Simulation summary

r2SCAN run on LaScHfO5 [Pna21] finished: formation energy = -3.6 eV per atom
r2SCAN+rVV10 run on Zr₅GaBi₂ [P4/mmm] finished: formation energy = -0.3 eV per atom
r2SCAN run on LiCaNdF₆ [P3] finished: formation energy = -4.1 eV per atom
r2SCAN run on Ca₂Y₃Co₅C₅ [P4₂/mmc] finished: formation energy = -0.2 eV per atom